{"formula": "4H-carborundum", "case": "defect pair of Ti on the Si site and As on the Si site, 4H polytype, charge 0, spin 1/2, on the hexagonal site of Si and the quasi-cubic site of Si, about Cs symmetry, nucleus: Ti with 4 C at 2.01 to 2.13 Å, part of the defect and with the most spin", "xc": "PBEsol on HSE06 geometries", "remark": "not checked against measurements", "quadrupole coupling eQVzz/h of ⁴⁷Ti [MHz]": -23.1}
{"formula": "anatase (titanium(IV) oxide)", "case": "Ni on the Ti site, charge -1, spin 1/2, about D2d symmetry, nucleus: Ti with 6 O at 1.93 to 2.03 Å, 2.99 Å from the atom with the most spin, mean of 4 alike", "xc": "DD-PBE0 on HSE06 geometries", "remark": "not checked against measurements", "quadrupole coupling eQVzz/h of ⁴⁷Ti [MHz]": -4.64}
{"formula": "AlN (aluminium nitride)", "case": "defect pair of a H interstitial and Ti on the Al site, charge -1, spin 1/2, about Cs symmetry, nucleus: Ti with 1 H at 1.73 Å and 4 N at 1.99 to 2.13 Å, part of the defect and with the most spin", "xc": "PBEsol on HSE06 geometries", "remark": "not checked against measurements", "quadrupole coupling eQVzz/h of ⁴⁷Ti [MHz]": -53.7}
{"formula": "monoclinic HfO2", "sg": "P21/c", "case": "F on O's site next to Ti on Hf's site, charge 0, spin 1/2, on the O site with 3 Hf at a mean 2.08 Å, about C1 symmetry, nucleus: Ti with 6 O at 2.00 to 2.32 Å and 1 F at 2.21 Å, part of the defect and with the most spin", "xc": "r2SCAN on HSE06 geometries", "remark": "not checked against measurements; the sign means little, as η is near 1", "quadrupole coupling eQVzz/h of ⁴⁷Ti [MHz]": -46.0}
{"formula": "MgO (magnesium monoxide)", "case": "defect pair of Ti on the Mg site and N on the O site, charge 0, spin 1/2, about C4v symmetry, nucleus: Ti with 1 N at 1.89 Å and 5 O at 2.13 to 2.20 Å, part of the defect and with the most spin", "xc": "DD-PBE0 on HSE06 geometries", "remark": "not checked against measurements", "quadrupole coupling eQVzz/h of ⁴⁷Ti [MHz]": 7.25}
{"formula": "β-Si3N4", "sg": "P63/m", "case": "P on Si's site next to Ti on Si's site, charge 0, spin 1/2, about C1 symmetry, nucleus: Ti with 4 N at 1.91 to 1.98 Å, part of the defect and with the most spin", "xc": "HSE06 hybrid DFT", "remark": "not checked against measurements", "quadrupole coupling eQVzz/h of ⁴⁷Ti [MHz]": 34.6, "field-gradient asymmetry η": 0.55}
{"formula": "m-zirconium(IV) oxide", "case": "defect pair of Ti on the Zr site and Si on the Zr site, charge -1, spin 1/2, about C1 symmetry, nucleus: Ti with 7 O at 2.01 to 2.37 Å and 1 Si at 2.84 Å, part of the defect and with the most spin", "xc": "DD-PBE0 on HSE06 geometries", "remark": "not checked against measurements", "quadrupole coupling eQVzz/h of ⁴⁷Ti [MHz]": -46.0}
{"formula": "c-diindium trioxide", "case": "defect pair of Ti on the In site and N on the O site, charge +3, spin 1/2, on the In site with 6 O at a mean 2.19 Å, about C1 symmetry, nucleus: Ti with 5 O at 1.94 to 2.00 Å and 1 N at 1.97 Å, part of the defect, 1.97 Å from the atom with the most spin", "xc": "DD-PBE0 on HSE06 geometries", "remark": "not checked against measurements", "quadrupole coupling eQVzz/h of ⁴⁷Ti [MHz]": 45.3}
{"formula": "monoclinic gallium sesquioxide", "case": "defect pair of Ti on the Ga site and Si on the Ga site, charge +1, spin 1/2, on the Ga site with 4 O at a mean 1.84 Å and the Ga site with 6 O at a mean 2.00 Å, about Cs symmetry, nucleus: Ti with 6 O at 1.96 to 2.14 Å, part of the defect and with the most spin", "xc": "PBEsol on HSE06 geometries", "remark": "not checked against measurements", "quadrupole coupling eQVzz/h of ⁴⁷Ti [MHz]": 26.8}
{"formula": "tetragonal strontium titanium trioxide", "sg": "I4/mcm", "case": "Ru on the Ti site, charge 0, spin 1, about C1 symmetry, nucleus: Ti with 6 O at 1.87 to 2.04 Å, 3.92 Å from the atom with the most spin", "xc": "HSE06 hybrid DFT", "remark": "not checked against measurements; some of the distortion may be the host's own", "quadrupole coupling eQVzz/h of ⁴⁷Ti [MHz]": 11.1, "field-gradient asymmetry η": 0.44}